First-principles data

| Crystal | Space group | Method | Result |
|---|---|---|---|
| SrMnBi2 | I4/mmm | r2SCAN+rVV10 | DOS at the Fermi level 0.19 per eV per atom |
| orthorhombic magnesium nickel silicide Mg<sub>5</sub>Ni<sub>6</sub>Si | #71 | DFT (r2SCAN) | formation enthalpy -0.21 eV per atom |